First-principles data

AuGa<sub>3</sub> (I4/mmm) | optB86b-vdW (remark: doubtful: it includes the strain energy of another functional's geometry) | formation energy: 0.0 eV atom⁻¹